crystal; symmetry; case; method; remark; formation energy [eV]
orthorhombic MgAl2O4; No. 74; point defect V_{Mg}^0, 28-atom cell, from the pure elements; SevenNet-0 (machine-learned potential); -; 8.26
tetragonal IrRh4Al5; No. 83; point defect V_{Rh}^0, 30-atom cell, from the pure elements; DFT (PBEsol); -; 2.03
InAlO3; P63/mmc; neutral Al vacancy, 30-atom cell, from the pure elements; PBE+D3(BJ); doubtful: it includes the strain energy of another functional's geometry; 11.66
InGaSeTe; -; point defect Ga_{Te}^0 in a sheet, 36-atom cell, from the pure elements; DFT (PBE); -; 2.06
cubic Ca6BiSiN2; No. 225; point defect V_{Ca}^0, 40-atom cell, from the pure elements; DFT (PBEsol); -; 4.00
MgZn4O5; R3m; neutral O vacancy (site 2 of 5), 30-atom cell, from the pure elements; SevenNet-l3i5 (machine-learned potential); -; 4.02
trigonal YScAlN3; No. 156; point defect Al_{Y}^0, 24-atom cell, from the pure elements; DFT (PBE); doubtful: it includes the strain energy of another functional's geometry; 1.25
orthorhombic Ta2O5; No. 65; point defect V_{O}^0 (site 3 of 3), 28-atom cell, Ta-rich; DFT (PBEsol); -; 2.48
R8 Si; -; point defect V_{Si}^0 (site 2 of 2), 32-atom cell, from the pure elements; optB88-vdW; doubtful: it includes the strain energy of another functional's geometry; 2.91
trigonal SnSi4C5; No. 156; point defect V_{Si}^0 (site 3 of 4), 30-atom cell, from the pure elements; DFT (PBEsol); -; 7.45
FeSi-type CoSi; -; point defect V_{Co}^0, 32-atom cell, Si-rich; DFT-LDA; doubtful: it includes the strain energy of another functional's geometry; 0.36
TiNb3Al2C2; P3m1; neutral Al vacancy (next to 6 Al and 6 Nb), 32-atom cell, from the pure elements; PET-MAD-S 1.6 (machine-learned potential); -; 3.09
hexagonal TaWS4; No. 187; point defect V_{S}^0 (next to 3 W), 24-atom cell, from the pure elements; rev-vdW-DF2; -; 3.73
trigonal Ge2Si; No. 156; point defect V_{Si}^0 (site 1 of 2), 24-atom cell, Ge-rich; DFT (PBE); doubtful; 2.21
cubic Mg3Sb2P4; No. 215; point defect V_{Sb}^0 (site 2 of 2), 36-atom cell, from the pure elements; SevenNet-l3i5 (machine-learned potential); -; -0.49
ThAl3; P63/mmc; neutral Al vacancy, 24-atom cell, Th-rich; r2SCAN meta-GGA; -; 0.86
tetragonal HfAgGe; No. 139; point defect Hf_{i}^0, 30-atom cell, from the pure elements; DFT (PBE); doubtful: it includes the strain energy of another functional's geometry; 4.58
Nb3CN2; Amm2; neutral C vacancy, 30-atom cell, from the pure elements; PET-MAD-S 1.6 (machine-learned potential); -; 1.79
cubic In4Sb3As; No. 215; point defect V_{In}^0, 32-atom cell, from the pure elements; DFT (PBE); -; 2.48
triclinic TeSe5; No. 1; point defect V_{Se}^0 (site 2 of 5), 30-atom cell, Se-rich; DFT-LDA; doubtful: it includes the strain energy of another functional's geometry; 1.37
hexagonal NaSrAs; No. 189; point defect V_{Na}^0, 27-atom cell, from the pure elements; MACE-MPA-0 (machine-learned potential); -; 0.92
CoFe; P21/m; neutral Fe-on-Co antisite, 32-atom cell, Fe-rich; MACE-MPA-0 (machine-learned potential); -; -0.06
trigonal LiYHfZr; No. 156; point defect Li_{Zr}^0, 36-atom cell, from the pure elements; r2SCAN meta-GGA; doubtful: it includes the strain energy of another functional's geometry; 0.79
tetragonal SiO2; No. 82; point defect V_{O}^0 (site 1 of 2), 36-atom cell, O-rich; DFT (PBEsol); -; 5.29